DFT results

Q: What does r2SCAN give for sodium gadolinium copper sulfide (NaGd2CuS4) [Cmcm]?
A: The K_0 is 54 GPa.

Task: estimate the r2SCAN result for rhodium platinum hydride (Rh3PtH) [Pm-3m].
Answer: K_0 268 GPa

Q: What does r2SCAN give for Y2InSn3 [Amm2]?
A: The K_0 is 61 GPa.

Q: What does r2SCAN give for ZrOTe [P4/nmm]?
A: The K_0 is 43 GPa.

Task: estimate the r2SCAN result for platinum chromium nitride (Pt7CrN16) [R-3].
Answer: K_0 295 GPa

Task: estimate the r²SCAN+rVV10 result for potassium silver oxide (KAgO) [I4/mmm].
Answer: K_0 36 GPa

Task: estimate the r2SCAN result for intermetallic KAg [R-3m].
Answer: K_0 8 GPa

Task: estimate the r2SCAN result for Zr5Pb3Te [P63/mcm].
Answer: K_0 102 GPa

Q: What does r²SCAN+rVV10 give for In12AuZn11Ag12Se36 [Cm]?
A: The K_0 is 57 GPa.

Task: estimate the r2SCAN result for strontium platinum phosphide (Sr2Pt4P3) [I-4m2].
Answer: K_0 128 GPa

Task: estimate the r²SCAN+rVV10 result for magnesium zirconium nitride (MgZr4N5) [I4/m].
Answer: K_0 247 GPa

Task: estimate the r²SCAN+rVV10 result for PbSBr [C2/m].
Answer: K_0 38 GPa

Task: estimate the r2SCAN result for AlZnAsS [Pmn2_1].
Answer: K_0 74 GPa

Task: estimate the r2SCAN result for yttrium ruthenium germanide (YRu2Ge2) [I4/mmm].
Answer: K_0 147 GPa

Task: estimate the r2SCAN result for cobalt palladium selenide (Co2PdSe4) [Fd-3m].
Answer: K_0 108 GPa

Q: What does r²SCAN+D4 give for AgP3Se6 [C2]?
A: The K_0 is 23 GPa.